DFT results

the reaction Rh(EtCp)(chd)* → Rh(cyclo[CH2CHCHCHCHCH])(EtCp)* + H* on Rh(211) precovered with 1.1 (EtCp) per nm², 1.78 nm² cell, chd: 1,3-cyclohexadiene by harmonic transition-state theory on r2SCAN+rVV10//rev-vdW-DF2 (remark: the same calculation in rev-vdW-DF2 missed its lab check on clean surfaces' barriers; an adsorbate's ring lies on the surface, and has nearly left its metal; the slab's lower magnetic state isn't used; may be too fast, as any rise to the separated fragments isn't counted) -> log10 of the forward rate constant in s⁻¹ (200 °C) 8.6, log10 of the forward rate constant in s⁻¹ (300 °C) 9.4, log10 of the forward rate constant in s⁻¹ (400 °C) 10.1
CO loss from adsorbed Ir(hfac)(CO)2, Ir(hfac)(CO)2* → Ir(hfac)(CO)* + CO*, on Ir(111) at an B precoverage of 23.0 nm⁻², 1.61 nm² cell, hfac: hexafluoroacetylacetonate by harmonic transition-state theory on optB88-vdW//rev-vdW-DF2 (remark: the same calculation in rev-vdW-DF2 missed its lab check on clean surfaces' barriers; the surface itself rearranges; the layer rearranges into a higher form than its reference, and a lower one may exist; the layer has a lower arrangement that the search missed; the search may have missed a lower arrangement of the layer; may be too fast, as any rise to the separated fragments isn't counted) -> log10 of the forward rate constant in s⁻¹ (200 °C) 5.9, log10 of the forward rate constant in s⁻¹ (300 °C) 7.3, log10 of the forward rate constant in s⁻¹ (400 °C) 8.4
the reaction Al(N(CH3)2)3* + NiCl2* → Al(N(CH3)2)3Cl* + NiCl* on Al-terminated NiAl(100) by harmonic transition-state theory on rev-vdW-DF2 (remark: this method missed its lab check on barriers; close to its periodic image, so may depend on the cell's size) -> log10 of the forward rate constant in s⁻¹ (200 °C, per site at unit coverages) 1.9, log10 of the forward rate constant in s⁻¹ (300 °C, per site at unit coverages) 3.7, log10 of the forward rate constant in s⁻¹ (400 °C, per site at unit coverages) 4.9, log10 of the backward rate constant in s⁻¹ (300 °C, per site at unit coverages) 6.5
CH3OH* → CH3* + OH* on CO-precovered Ru(10-15) (8.9 CO/nm²), lateral cell area: 1.35 nm² by harmonic transition-state theory on optB88-vdW//rev-vdW-DF2 (remark: the same calculation in rev-vdW-DF2 missed its lab check on clean surfaces' barriers; the layer rearranges into a higher form than its reference, and a lower one may exist; the search may have missed a lower arrangement of the layer) -> log10 of the forward rate constant in s⁻¹ (200 °C) -1.4, log10 of the forward rate constant in s⁻¹ (300 °C) 1.2, log10 of the forward rate constant in s⁻¹ (400 °C) 3.1, log10 of the backward rate constant in s⁻¹ (300 °C, per site at unit coverages) -2.4, log10 of the reaction probability per collision from the gas (300 °C, if the layer doesn't block it) -8.5
elementary step SiBr2CH3* → CH3* + SiBr2* over the Si termination of hexagonal MoSi2(10-11) by harmonic transition-state theory on optB88-vdW//rev-vdW-DF2 (remark: the same calculation in rev-vdW-DF2 missed its lab check on barriers; only an estimate, as no saddle converged) -> log10 of the forward rate constant in s⁻¹ (200 °C) 4.9, log10 of the forward rate constant in s⁻¹ (300 °C) 6.2, log10 of the forward rate constant in s⁻¹ (400 °C) 7.1, log10 of the backward rate constant in s⁻¹ (300 °C, per site at unit coverages) 2.5
the reaction Ru(CH3)Cl3* → RuCl3* + CH3* on Al/Ru-terminated RuAl(110) by harmonic transition-state theory on RPBE//rev-vdW-DF2 -> log10 of the forward rate constant in s⁻¹ (200 °C) 5.6, log10 of the forward rate constant in s⁻¹ (300 °C) 6.9, log10 of the forward rate constant in s⁻¹ (400 °C) 7.9, log10 of the backward rate constant in s⁻¹ (300 °C, per site at unit coverages) 11.2
reaction Al(N(CH3)2)2* → Al(N(CH3)2)* + N(CH3)2* on Al/Cu-terminated η2-CuAl(001) (axes b < c < a) by harmonic transition-state theory on RPBE//rev-vdW-DF2 (remark: the barrier may be too low, as DFT didn't follow the whole path) -> log10 of the forward rate constant in s⁻¹ (200 °C) 2.1, log10 of the forward rate constant in s⁻¹ (300 °C) 4.1, log10 of the forward rate constant in s⁻¹ (400 °C) 5.5, log10 of the backward rate constant in s⁻¹ (300 °C, per site at unit coverages) 6.7
reaction Co(acac)3* → Co(acac)2* + acac* on Co/Si-terminated CoSi(100) precovered with 14.1 Si per nm², 1.56 nm² cell, acac: acetylacetonate by harmonic transition-state theory on optB88-vdW//rev-vdW-DF2 (remark: the same calculation in rev-vdW-DF2 missed its lab check on clean surfaces' barriers; the surface itself rearranges; may be too fast, as any rise to the separated fragments isn't counted) -> log10 of the forward rate constant in s⁻¹ (200 °C) 13.0, log10 of the forward rate constant in s⁻¹ (300 °C) 13.1, log10 of the forward rate constant in s⁻¹ (400 °C) 13.1
reaction AlH(N(CH3)2)2* → Al(N(CH3)2)2* + H* on Al-terminated Ni2Al3(10-11) by harmonic transition-state theory on rev-vdW-DF2 (remark: this method missed its lab check on barriers) -> log10 of the forward rate constant in s⁻¹ (200 °C) 2.7, log10 of the forward rate constant in s⁻¹ (300 °C) 4.6, log10 of the forward rate constant in s⁻¹ (400 °C) 5.9, log10 of the backward rate constant in s⁻¹ (300 °C, per site at unit coverages) 7.3, log10 of the reaction probability per collision from the gas (300 °C) 0.0
reaction SiCH2CHCH2* → CH2CHCH2* + Si* on Ni/Si-terminated NiSi(010) (axes b < a < c) by harmonic transition-state theory on optB88-vdW//rev-vdW-DF2 (remark: the same calculation in rev-vdW-DF2 missed its lab check on barriers; the barrier may be too low, as DFT didn't follow the whole path) -> log10 of the forward rate constant in s⁻¹ (200 °C) 7.3, log10 of the forward rate constant in s⁻¹ (300 °C) 8.5, log10 of the forward rate constant in s⁻¹ (400 °C) 9.3, log10 of the backward rate constant in s⁻¹ (300 °C, per site at unit coverages) 8.1
the reaction Si2Cl6* → 2 SiCl3* on Si-terminated TaSi2(10-12) precovered with 5.2 I per nm², 1.53 nm² cell by harmonic transition-state theory on optB88-vdW//rev-vdW-DF2 (remark: the same calculation in rev-vdW-DF2 missed its lab check on clean surfaces' barriers; only an estimate, as no saddle converged; may be too fast, as any rise to the separated fragments isn't counted) -> log10 of the forward rate constant in s⁻¹ (200 °C) -8.5, log10 of the forward rate constant in s⁻¹ (300 °C) -4.5, log10 of the forward rate constant in s⁻¹ (400 °C) -1.7, log10 of the reaction probability per collision from the gas (300 °C, if the layer doesn't block it) -15.1
the reaction HfCp2NCl* → HfCp2Cl* + N* on Hf/N-terminated HfN(100) by harmonic transition-state theory on r2SCAN+rVV10//rev-vdW-DF2 (remark: the same calculation in rev-vdW-DF2 missed its lab check on barriers; only an estimate, as no saddle converged) -> log10 of the forward rate constant in s⁻¹ (200 °C) -15.6, log10 of the forward rate constant in s⁻¹ (300 °C) -11.0, log10 of the forward rate constant in s⁻¹ (400 °C) -7.7, log10 of the backward rate constant in s⁻¹ (300 °C, per site at unit coverages) 2.6
reaction CH2CCHCHCHCHCC* → CCHCHCHCHCC* + CH2* on Al/Cu-terminated θ-CuAl2(101) by harmonic transition-state theory on rev-vdW-DF2 (remark: this method missed its lab check on barriers; a much lower path may exist) -> log10 of the forward rate constant in s⁻¹ (200 °C) -3.2, log10 of the forward rate constant in s⁻¹ (300 °C) -0.1, log10 of the forward rate constant in s⁻¹ (400 °C) 2.1, log10 of the backward rate constant in s⁻¹ (300 °C, per site at unit coverages) 4.1
CH3CH2I* → CH3CHI* + H* on Mo(110) already carrying 4.5 × 10¹⁴ N(CH3)2/cm², lateral cell area: 1.12 nm² by harmonic transition-state theory on rev-vdW-DF2 (remark: this method missed its lab check on clean surfaces' barriers; the program warned about an electronic state; the layer rearranges into a higher form than its reference, and a lower one may exist; may be too fast, as any rise to the separated fragments isn't counted; a reactant or product has no intact minimum; further bonds break past the saddle) -> log10 of the forward rate constant in s⁻¹ (200 °C) -6.9, log10 of the forward rate constant in s⁻¹ (300 °C) -3.7, log10 of the forward rate constant in s⁻¹ (400 °C) -1.4
ligand loss from adsorbed Al(CH3CH(CH2)CH3)3Cl to adsorbed Al(CH3CH(CH2)CH3)2Cl plus adsorbed CH3CH(CH2)CH3 on D0₂₃ ZrAl3(110) with Al termination by harmonic transition-state theory on optB88-vdW//rev-vdW-DF2 (remark: the same calculation in rev-vdW-DF2 missed its lab check on barriers; the barrier may be too low, as DFT didn't follow the whole path) -> log10 of the forward rate constant in s⁻¹ (200 °C) 8.9, log10 of the forward rate constant in s⁻¹ (300 °C) 9.8, log10 of the forward rate constant in s⁻¹ (400 °C) 10.4, log10 of the backward rate constant in s⁻¹ (300 °C, per site at unit coverages) 6.0
surface reaction SiI2CH3* → SiICH3* + I* over ZrSi2(021), Si-terminated, axes c < a < b by harmonic transition-state theory on r2SCAN+rVV10//rev-vdW-DF2 (remark: the same calculation in rev-vdW-DF2 missed its lab check on barriers) -> log10 of the forward rate constant in s⁻¹ (200 °C) 9.0, log10 of the forward rate constant in s⁻¹ (300 °C) 9.7, log10 of the forward rate constant in s⁻¹ (400 °C) 10.2, log10 of the backward rate constant in s⁻¹ (300 °C, per site at unit coverages) 1.6
dissociation of adsorbed IrF6 into adsorbed IrF5 and F on Al/Ir-terminated IrAl(110) with 7.8 preadsorbed H atoms per nm², lateral cell area: 1.02 nm² by harmonic transition-state theory on rev-vdW-DF2 (remark: this method missed its lab check on clean surfaces' barriers; the layer rearranges into a higher form than its reference, and a lower one may exist; an adsorbed state may be short-lived; may be too fast, as any rise to the separated fragments isn't counted) -> log10 of the forward rate constant in s⁻¹ (200 °C) 12.4, log10 of the forward rate constant in s⁻¹ (300 °C) 12.4, log10 of the forward rate constant in s⁻¹ (400 °C) 12.4
*SiCl2CH3 → *SiClCH3 + *Cl on Mo5Si3(110) (Si-terminated) by harmonic transition-state theory on rev-vdW-DF2 (remark: this method missed its lab check on barriers) -> log10 of the forward rate constant in s⁻¹ (200 °C) 10.0, log10 of the forward rate constant in s⁻¹ (300 °C) 10.5, log10 of the forward rate constant in s⁻¹ (400 °C) 10.8, log10 of the backward rate constant in s⁻¹ (300 °C, per site at unit coverages) 3.4
surface dissociation step NH3* + * → NH2* + H* on Si/Ti-terminated Ti5Si3(0001) by harmonic transition-state theory on RPBE//rev-vdW-DF2 (remark: the program warned about an electronic state) -> log10 of the forward rate constant in s⁻¹ (200 °C) 4.5, log10 of the forward rate constant in s⁻¹ (300 °C) 5.9, log10 of the forward rate constant in s⁻¹ (400 °C) 6.9, log10 of the backward rate constant in s⁻¹ (300 °C, per site at unit coverages) -6.3, log10 of the reaction probability per collision from the gas (300 °C) -3.2
reaction Si(CH3)(N(C(CH3)(NCH3))(CH3))* → SiN(C(CH3)(NCH3))(CH3)* + CH3* on Ni(111) by harmonic transition-state theory on r2SCAN+rVV10//rev-vdW-DF2 (remark: the same calculation in rev-vdW-DF2 missed its lab check on barriers) -> log10 of the forward rate constant in s⁻¹ (200 °C) -0.5, log10 of the forward rate constant in s⁻¹ (300 °C) 1.9, log10 of the forward rate constant in s⁻¹ (400 °C) 3.5, log10 of the backward rate constant in s⁻¹ (300 °C, per site at unit coverages) 5.2
the reaction SiCl2CH3* → SiClCH3* + Cl* on Si-terminated HfSi(210) (axes b < c < a) by harmonic transition-state theory on RPBE//rev-vdW-DF2 -> log10 of the forward rate constant in s⁻¹ (200 °C) 12.3, log10 of the forward rate constant in s⁻¹ (300 °C) 12.4, log10 of the forward rate constant in s⁻¹ (400 °C) 12.5, log10 of the backward rate constant in s⁻¹ (300 °C, per site at unit coverages) 8.8
reaction SiH2Cl2* → SiH2Cl* + Cl* on Si-terminated C54-TiSi2(111) precovered with 3.9 (Cp) per nm², lateral cell area: 1.82 nm² by harmonic transition-state theory on r2SCAN+rVV10//rev-vdW-DF2 (remark: the same calculation in rev-vdW-DF2 missed its lab check on clean surfaces' barriers; the layer has a lower arrangement that the search missed; the barrier may be too high, as the path starts above the reactants' lowest state; only an estimate, as no saddle converged; further bonds break past the saddle) -> log10 of the forward rate constant in s⁻¹ (200 °C) -1.8, log10 of the forward rate constant in s⁻¹ (300 °C) 0.4, log10 of the forward rate constant in s⁻¹ (400 °C) 2.0, log10 of the reaction probability per collision from the gas (300 °C, if the layer doesn't block it) -12.5